Calculated properties

[r2SCAN+D4] tetragonal SrCu2O2 (I41/amd) (remark: doubtful: the result may have an error that comes from the set-up or the analysis): mean electron effective mass = 0.53 electron masses